DFT results

According to HSE06, HgZnSe2 (Pna21) has a computed smallest direct gap of 1.03 eV.